Calculated properties

GaOCl [Pbca, #61] | HSE06+D3 (remark: relaxed again to a c axis 10% shorter than its try's) | maximum phonon frequency ω_max at Γ (HSE06, no NAC) 744 cm-1 | HSE06-calculated ratio of the strongest infrared line's strength to the summed strength of all lines 30 % | IR intensity of the strongest mode (HSE06) 342 km/mol per formula unit | HSE06 total integrated infrared absorption intensity per unit volume 19.17 km/mol per Å³ | HSE06 frequency of the most intense IR mode 589 cm-1
TiNbRu2 (130) surface [Cmmm, #65] | r2SCAN | surface energy σ 2.37 J m⁻²
LiAlTe2 [I-42d], (102) surface | r²SCAN+rVV10 | surface energy σ 0.51 J m⁻²
Mg11HgAs8 [C2, #5], temperature: 300 | Boltzmann equation in r²SCAN+rVV10 | average lattice thermal conductivity at 300 K from the Boltzmann transport equation with r2SCAN 1.07 W m⁻¹ K⁻¹ | mean relative phonon linewidth at 300 K (dispersion-corrected r2SCAN) 2.1 % | wave-like tunneling fraction of the lattice thermal conductivity at 300 K from r2SCAN with van der Waals corrections 32 %
ZnN2O2F4 [Pmmn, #59] | r²SCAN+rVV10 | elastic shear modulus 21 GPa | tensile modulus 56 GPa
Ca2N [R-3m, #166] | r2SCAN | ρ_ph(300 K) along the best-conducting direction (r2SCAN, SOC-corrected where applicable) 6.71 uOhm cm | phonon-limited resistivity–density product at 300 K 21.4 μΩ cm g/cm³
Mg2AgB2 [R-3m, #166] | r2SCAN | formation energy -0.13 eV atom⁻¹
LiAl4O5(OH)3 [R3m, #160] | r²SCAN, for one domain at 0 K | unsigned longitudinal piezoelectric modulus d in the c direction 20.9 pC/N
La2Si2P5H [P2_1, #4] | r2SCAN | elastic shear modulus 42 GPa | tensile modulus 104 GPa
Ca3MgTe2Br4 [R3m], gap: HSE06, wavelength: 193, period: 100, width: 30, height: 150 | Meep, on r²SCAN+rVV10 with the gap of HSE06 | ER of the wire-grid polarizer (WGP) at 193 nm 36.0 dB | wire-grid polarizer transmittance at 193 nm 27 %
SrBe3O4 [P-62c] | r2SCAN | optical permittivity ε_opt 2.98 | lowest zone-center optical phonon frequency 98 cm-1 | highest zone-centre phonon wavenumber with the longitudinal-optical (LO) correction 1109 cm-1 | average frequency ω_avg of the polar lattice vibrations 225 cm-1
KLi4Mg2Bi2Sb [R3m, #160], temperature: 600, bands: hse06, carriers: electrons, doping: 19 | AMSET without the carriers' screening of phonons (r²SCAN's bands fitted to HSE06's, with spin-orbit coupling) | AMSET thermopower at n = 10¹⁹ cm⁻³ and T = 600 K -422 uV/K | n-type PF_max at 600 K calculated with AMSET 18.7 μW/(cm K²) | AMSET-calculated best-axis power factor (PF) at 600 K, maximized over electron concentration 27.4 μW/(cm K²) | ratio of the maximum n-type power factor along the best axis to the worst-axis power factor at the same carrier concentration (AMSET, 600 K) 20.1 | ZT at optimal n-type doping (T = 600 K, assumed κ_L) 0.72